Within DFT-r2SCAN, a substitutional gallium impurity at the cadmium site (Ga_Cd) (site 5 of 6) in Cd6S4SeTe [P3m1, #156] (1 in 18) is found to have a lattice parameter along the a axis of 4.275 Å, a c of 20.80 Å and a ΔV_atom/V_atom of -0.322 %.